DFT results

HSE06 on r2SCAN geometries predicts that a Ga atom (bonded to 5 O; to 4 O without the defect; 3.75 Å from the defect) at an O vacancy (charge +2; the missing O was bonded to 2 In and 1 Ga; nearest metals In at 2.2 Å, Ga at 2.9 Å, Zn at 3.2 Å, In at 3.4 Å and Ga at 3.8 Å) in amorphous 2:1:1 indium-gallium-zinc oxide (remark: such values missed their lab check; a learned potential made the glass; the sign means little, as η is near 1) has a quadrupole coupling C_Q of ⁷¹Ga of -16.8 MHz. LAK on r2SCAN geometries gives a Ga atom (bonded to 4 O; 2.95 Å from the defect) at an O vacancy (charge 0; the missing O was bonded to 1 Ga and 2 Zn; nearest metals Ga at 1.4 Å, Zn at 1.8 Å, Ga at 2.9 Å, Zn at 3.1 Å and Ga at 3.8 Å) in low-density a-InGaZnO4 (ρ = 5.53 g/cm³) (remark: such values missed their lab check; a learned potential made the glass; the sign means little, as η is near 1) a quadrupole coupling C_Q of ⁷¹Ga of 6.8 MHz. HSE06 on r2SCAN geometries gives a Ga atom (bonded to 5 O at 1.85 to 2.12 Å) in amorphous Ga2O3 (defect-free, quenched sample 1) (remark: such values missed their lab check; a learned potential made the glass) a quadrupole coupling C_Q of ⁷¹Ga of -22.5 MHz. r2SCAN gives a Ga atom (bonded to 4 O at 1.80 to 1.93 Å) in amorphous In-Ga-Zn oxide (In:Ga:Zn = 1:2:1) (defect-free, quenched sample 2) (remark: such values missed their lab check; a learned potential made the glass) a quadrupole coupling C_Q of ⁷¹Ga of 20.2 MHz and a field-gradient asymmetry η of 0.78. HSE06 on r2SCAN geometries predicts that a Ga atom (neighbours O at 1.88, 1.93, 1.93 and 2.14 Å; H at 1.55 Å; nearest metal Ga at 2.88 Å; 1.55 Å from the defect) at an O vacancy holding one H (charge -1; as H on metal; the missing O was bonded to 3 Ga; nearest metals Ga at 1.6 Å, Ga at 1.8 Å, Ga at 2.1 Å, Ga at 3.4 Å and Ga at 3.4 Å) in amorphous gallium zinc oxide with an atomic Ga:Zn ratio of 5:1 (remark: such values missed their lab check; a learned potential made the glass; metals trap two of the electrons, and in HSE06 such forms are almost never as stable as charge +1) has a quadrupole coupling C_Q of ⁷¹Ga of -13.8 MHz and a field-gradient asymmetry η of 0.72. r2SCAN predicts that a Ga atom (bonded to 5 O at 1.87 to 2.00 Å) (the higher in coupling of 2 such) in amorphous 1:3:2 indium-gallium-zinc oxide (non-defective cell, melt-quench realization 7) (remark: such values missed their lab check; a learned potential made the glass) has a quadrupole coupling C_Q of ⁷¹Ga of -7.4 MHz and a field-gradient asymmetry η of 0.75. r2SCAN gives a Ga atom (bonded to 4 O; 2.96 Å from the defect) at interstitial H (charge -1; as H on metal; nearest metals In at 1.7 Å, In at 2.1 Å, Zn at 2.9 Å, Ga at 3.0 Å and In at 3.1 Å) in amorphous 4:2:3 indium-gallium-zinc oxide (remark: such values missed their lab check; a learned potential made the glass; usually not the lowest form at this charge) a quadrupole coupling C_Q of ⁷¹Ga of 18.1 MHz and a field-gradient asymmetry η of 0.87. r2SCAN gives a Ga atom (bonded to 4 O; 3.68 Å from the defect) at interstitial H (charge -1; as a hydroxyl; nearest metals Ga at 2.4 Å, Ga at 2.7 Å, In at 2.7 Å, Ga at 2.9 Å and Ga at 3.6 Å) in amorphous indium gallium oxide with an atomic In:Ga ratio of 1:5 (remark: such values missed their lab check; a learned potential made the glass; metals trap two of the electrons, and in HSE06 such forms are almost never as stable as charge +1; includes a lasting rearrangement of the glass) a quadrupole coupling C_Q of ⁷¹Ga of 15.8 MHz and a field-gradient asymmetry η of 0.58. LAK on r2SCAN geometries predicts that a Ga atom (with a share of the trapped electrons; neighbours O at 1.94, 1.94 and 2.23 Å; H at 1.76 Å; nearest metal Ga at 2.50 Å; 1.74 Å from the defect) at an O vacancy holding one H (charge -1; as H on metal; the missing O was bonded to 2 Ga and 2 Zn; nearest metals Ga at 1.1 Å, Ga at 1.7 Å, Zn at 2.5 Å, Ga at 3.2 Å and Zn at 3.4 Å) in amorphous gallium zinc oxide with an atomic Ga:Zn ratio of 2:1 (remark: such values missed their lab check; a learned potential made the glass; metals trap two of the electrons, and in HSE06 such forms are almost never as stable as charge +1; includes a lasting rearrangement of the glass; the sign means little, as η is near 1) has a quadrupole coupling C_Q of ⁷¹Ga of -19.1 MHz and a field-gradient asymmetry η of 0.83. LAK on r2SCAN geometries predicts that a Ga atom (bonded to 5 O; 2.38 Å from the defect) at interstitial H (charge -1; as a hydroxyl; nearest metals Ga at 2.4 Å, Zn at 2.6 Å, Zn at 2.6 Å, In at 2.8 Å and Ga at 2.9 Å) in amorphous In-Ga-Zn oxide (In:Ga:Zn = 2:2:1) (remark: such values missed their lab check; a learned potential made the glass; it may ionize in a larger cell; metals trap two of the electrons, and in HSE06 such forms are almost never as stable as charge +1) has a quadrupole coupling C_Q of ⁷¹Ga of 17.2 MHz. HSE06 on r2SCAN geometries predicts that a Ga atom (bonded to 4 O; 2.43 Å from the defect) at interstitial H (charge +1; as a hydroxyl; nearest metals Ga at 2.4 Å, In at 2.6 Å, In at 2.6 Å, Zn at 2.7 Å and In at 2.8 Å) in amorphous 3:1:2 indium-gallium-zinc oxide (remark: such values missed their lab check; a learned potential made the glass) has a quadrupole coupling C_Q of ⁷¹Ga of -10.6 MHz. HSE06 on r2SCAN geometries predicts that a Ga atom (bonded to 4 O; to 5 O without the defect; 2.50 Å from the defect) at an O vacancy holding one H (charge -1; as H on metal; the missing O was bonded to 2 In and 2 Ga; nearest metals Ga at 2.0 Å, In at 2.2 Å, In at 2.4 Å, Ga at 2.5 Å and Ga at 3.3 Å) in amorphous indium gallium oxide with an atomic In:Ga ratio of 3:1 (remark: such values missed their lab check; a learned potential made the glass; it may ionize in a larger cell; metals trap two of the electrons, and in HSE06 such forms are almost never as stable as charge +1; includes a lasting rearrangement of the glass) has a quadrupole coupling C_Q of ⁷¹Ga of -12.7 MHz. HSE06 on r2SCAN geometries predicts that a Ga atom (bonded to 4 O; 3.51 Å from the defect) at interstitial H (charge -1; as H on metal; nearest metals Zn at 1.7 Å, Zn at 1.7 Å, Zn at 2.6 Å, Ga at 2.6 Å and Zn at 3.4 Å) in amorphous gallium zinc oxide with an atomic Ga:Zn ratio of 1:2 (remark: such values missed their lab check; a learned potential made the glass; usually not the lowest form at this charge) has a quadrupole coupling C_Q of ⁷¹Ga of -13.2 MHz. r2SCAN predicts that a Ga atom (bonded to 4 O; 3.90 Å from the defect) at an O vacancy holding two H (charge 0; as two H on metals; the missing O was bonded to 2 In and 1 Ga; nearest metals Ga at 1.9 Å, In at 2.1 Å, In at 2.2 Å, Ga at 3.6 Å and In at 3.7 Å) in amorphous indium gallium oxide with an atomic In:Ga ratio of 1:1 (remark: such values missed their lab check; a learned potential made the glass) has a quadrupole coupling C_Q of ⁷¹Ga of 25.7 MHz and a field-gradient asymmetry η of 0.21. HSE06 on r2SCAN geometries predicts that a Ga atom (with a share of the trapped electrons; neighbours O at 1.85, 1.87 and 1.98 Å; nearest metal In at 2.67 Å; 4.91 Å from the defect) at an O vacancy holding one H (charge -1; as H on metal; the missing O was bonded to 3 In and 1 Ga; nearest metals Ga at 1.7 Å, In at 2.4 Å, In at 2.6 Å, In at 2.9 Å and In at 3.4 Å) in amorphous 3:1:1 indium-gallium-zinc oxide (remark: such values missed their lab check; a learned potential made the glass; it may ionize in a larger cell; metals trap two of the electrons, and in HSE06 such forms are almost never as stable as charge +1; includes a lasting rearrangement of the glass; the sign means little, as η is near 1) has a quadrupole coupling C_Q of ⁷¹Ga of -19.1 MHz and a field-gradient asymmetry η of 1. r2SCAN gives a Ga atom (bonded to 4 O at 1.83 to 1.88 Å) in amorphous indium gallium oxide with an atomic In:Ga ratio of 1:2 (non-defective cell, melt-quench realization 2) (remark: such values missed their lab check; a learned potential made the glass) a quadrupole coupling C_Q of ⁷¹Ga of 12.5 MHz and a field-gradient asymmetry η of 0.83.